Calculated properties

compound	symmetry	case	theory	remark	result
(110) Y$_3$Ag$_2$In surface	P4/mmm, tetragonal	7.6 Å slab	r²SCAN+SOC	-	vacuum work function 3.47 eV
RuIr3	Pm-3m	(111) surface, 6.6 Å film	r²SCAN	-	electronic DOS in a window of about ±0.2 eV centered on the Fermi energy 1.188 states/eV per atom
Si$_7$C	Pm, monoclinic	-	HISS	-	electronic DOS in a window of about ±0.4 eV centered on the Fermi energy 0.022 states/eV per atom
(10$\bar{1}$1) Nb$_7$Rh$_6$ surface	R$\bar{3}$m, rhombohedral	4.4 Å slab	HSE	-	vacuum work function 4.00 eV
Fe$_{11}$Si$_5$	Pm$\bar{3}$m, cubic	Ag on the Si site (site 1 of 3), substitution level 1/10	mBEEF	doubtful: it includes the strain energy of another functional's geometry	substitution energy 3.26 eV
Ca2Pt2Sn	Immm	(100) surface, 4.4 Å film	N12	-	vacuum work function 2.90 eV
La$_4$Ag$_2$O	I4/mmm, tetragonal	-	r²SCAN	-	calculated band gap 0.00 eV
NiIn2	Fddd	(010) surface, 11.7 Å film	r²SCAN+rVV10	-	electronic DOS in a window of about ±0.2 eV centered on the Fermi energy 0.438 states/eV per atom
(010) SrPt$_2$SnAs surface	P2$_1$/m, monoclinic	8.9 Å slab	rMS-RPBEl	-	surface formation energy 0.66 J/m2
Cu$_8$Si	I4/mmm, tetragonal	-	r²SCAN+D3(BJ)-ATM	-	electronic DOS in a window of about ±0.2 eV centered on the Fermi energy 0.272 states/eV per atom
Al$_2$B$_4$PAs$_5$	Cm, monoclinic	neutral Al monovacancy (next to 2 As and 2 P), 36 atoms per supercell	LDA	-	calculated widest band gap in the vicinity of the Fermi level 0.246 eV; calculated E$_{LUMO}$ − E$_{HOMO}$ 0.000 eV
Sc2NiAl	P4/mmm	-	GGA-PBEsol	-	lowest zone-center optical phonon frequency (negative if imaginary) 118.0 cm^-1